Compound  Method  Remark  E$_{ad}$ at the lower side of the step edge (isolated-atom reference, negative = stable) [eV]
isolated Ta adatom on Ir(111) at an A step (square microfacet)  PBEsol  the same calculation in r2SCAN+rVV10 missed its lab check on metal adatoms  -10.466